- BaH2(001)/trigonal La2O3(0001) junction: r²SCAN+rVV10 with HSE06 band edges (remark: this method missed its lab check) conduction-band offset (BaH2 minus La2O3) -0.48 eV
- triclinic Mn3In2O8 [P-1]: r²SCAN+U average Mn Bader charge 1.89 e, average In Bader charge 1.99 e, average O Bader charge -1.21 e
- triclinic Rb2KHg3F12 [P-1]: DFT (r2SCAN) nearest-neighbour bond length d(Hg–F) 2.03 Å, nearest-neighbour bond length d(K–F) 2.66 Å, nearest-neighbour bond length d(Rb–F) 2.75 Å
- LiGdS2 [R-3m]: r²SCAN+SOC local orbital moment on Gd for spin quantisation along the c axis 0.018 Bohr magnetons, orbital moment per Gd atom (M ∥ a) 0.017 Bohr magnetons
- rhombohedral Ag4AuBr5 [R3m], 197Au Mössbauer spectroscopy: r²SCAN+rVV10 ΔEQ(Au) 1.30 mm/s, EFG tensor eigenvalue Vzz for Au 12.2 ×10²¹ V/m², ηQ(Au) 0.00
- hexagonal Mg14ZrCu [P-6m2]: DFT (r2SCAN) electron population outside the atomic regions per formula unit 0.16
- hcp Ho [P63/mmc]: B3LYP (remark: 4f moments left out) net magnetic moment μ 0.62 μB per atom [expt.: saturation moment per atom = 10.34 μB (extrapolated to 0 K)]
- tetragonal Mg2AuAlSe4 [I-42m]: r²SCAN+rVV10 magnitude of CQ(Au) 104 MHz, position of the highest-frequency peak in the gold NQR spectrum 51.9 MHz
- orthorhombic BaAg2AuIn [Imm2]: DFT (r2SCAN) magnitude of CQ(Au) 222 MHz, position of the highest-frequency peak in the gold NQR spectrum 120 MHz
- orthorhombic FePt4Zn3 [Pmma]: r²SCAN+SOC m_orb(Fe) for M ∥ b 0.036 Bohr magnetons, orbital moment per Fe atom (M ∥ a) 0.052 Bohr magnetons
- monoclinic Cs2Pb2SeS2 [C2/m]: hybrid DFT (HSE06) calculated minimum direct band gap 1.48 eV, calculated energy gap including spin-orbit interaction 1.22 eV, calculated lowest direct bandgap including spin-orbit interaction 1.27 eV
- hexagonal Sr3V2O3S4 [P6_3]: DFT (r2SCAN) single-axis rms displacement u_rms (Sr, 298 K) 0.115 Å, single-axis rms displacement u_rms (V, 298 K) 0.092 Å, single-axis rms displacement u_rms (O, 298 K) 0.122 Å, single-axis rms displacement u_rms (S, 298 K) 0.107 Å
- Ca5Cu2Au [I4/mcm], 197Au Mössbauer spectrum: DFT (r2SCAN) ΔEQ(Au) -1.51 mm/s, EFG tensor eigenvalue Vzz for Au -14.2 ×10²¹ V/m², ηQ(Au) 0.00
- LaFe12B6 [R-3m]: r²SCAN+SOC local orbital moment on La for spin quantisation along the c axis -0.012 Bohr magnetons, local orbital moment on B for spin quantisation along the c axis -0.002 Bohr magnetons, orbital moment per La atom (M ∥ a) -0.019 Bohr magnetons, orbital moment per B atom (M ∥ a) -0.003 Bohr magnetons
- Mn2RuSi [F-43m]: DFT (r2SCAN) single-axis rms displacement u_rms (Mn, 298 K) 0.070 Å, single-axis rms displacement u_rms (Ru, 298 K) 0.072 Å, single-axis rms displacement u_rms (Si, 298 K) 0.076 Å
- hexagonal Mg6AuBi2 [P-62m], 197Au Mössbauer spectroscopy: DFT (r2SCAN) ΔEQ(Au) 2.30 mm/s, EFG tensor eigenvalue Vzz for Au 21.7 ×10²¹ V/m², ηQ(Au) 0.00
- monoclinic GeSeS [P2_1/c], interstitial S (S_i), optimal growth conditions for forming the defect: r²SCAN+rVV10 with HSE06 band edges formation energy in the +2 charge state with the Fermi level at the valence band maximum 0.42 eV
- GeBi2Te4 on CdI2: HSE06 with a spin-orbit shift calculated Eg(CdI2) 3.116 eV, calculated Eg(GeBi2Te4) 0.532 eV
- cubic MnRh3S4 [P-43m]: r²SCAN+SOC magnetocrystalline anisotropy coefficient -0.83 MJ/m³, magneto-crystalline anisotropy energy E_MCA -0.80 meV per magnetic atom
- tetragonal Ni12IrGe3 [P4/mmm]: r²SCAN+SOC local orbital moment on Ir for spin quantisation along the c axis 0.133 Bohr magnetons, orbital moment per Ir atom (M ∥ a) 0.205 Bohr magnetons
- rhombohedral BaPdPt2In4 [R-3m]: DFT (r2SCAN) magnitude of CQ(Pd) 2.54 MHz, position of the highest-frequency peak in the palladium NQR spectrum 0.761 MHz, EFG tensor eigenvalue Vzz for Pt 2.50 ×10²¹ V/m², ηQ(Pt) 0.00
- tetragonal LaNiAuSn2 [P4/nmm]: DFT (r2SCAN) EFG tensor eigenvalue Vzz for Au -14.1 ×10²¹ V/m², ηQ(Au) 0.00, magnitude of CQ(Au) 186 MHz, position of the highest-frequency peak in the gold NQR spectrum 93.1 MHz
- tetragonal Cr5Ir [P4/mmm]: DFT (r2SCAN) EFG tensor eigenvalue Vzz for Ir -0.90 ×10²¹ V/m², ηQ(Ir) 0.00, magnitude of CQ(Ir) 17.7 MHz, position of the highest-frequency peak in the iridium NQR spectrum 8.85 MHz
- HfMnIn5 [P4/mmm]: r²SCAN+SOC local orbital moment on Mn for spin quantisation along the c axis 0.012 Bohr magnetons, orbital moment per Mn atom (M ∥ a) 0.040 Bohr magnetons